Computed values

1. free-standing Hf0.5Zr0.5O2 slab (parent phase: tetragonal P42/nmc, orientation: (001), cation layers: 6), indices in the a, b, c = 3.6, 3.6, 5.2 Å setting, Hf/Zr alternating plane by plane, after adsorption of 2 HF per side per 26 Å² cell: r²SCAN+rVV10 (remark: not checked against measurements; it may have no barrier to the lower form; sensitive to the arrangement of H; only metastable; the k-mesh can miss a band edge) electron affinity (from the bulk band edge, mean of both faces) 3.23 eV
2. a free-standing (100) film of 8 cation layers cut from non-polar orthorhombic (Pbcn) ZrO2, indexed on a 5.0 × 5.6 × 5.2 Å cell, bare: HSE06 on r²SCAN+rVV10 geometries (remark: not checked against measurements; the Pbcn crystal isn't quite a minimum; it may have no barrier to the lower form; only metastable; the k-mesh can miss a band edge) electron affinity (from the bulk band edge, mean of both faces) 2.57 eV